Computed values

Calculations on ThHO (F-43m, No. 216) with DFT (PBE) yield a heat of formation of -2.0 eV per atom.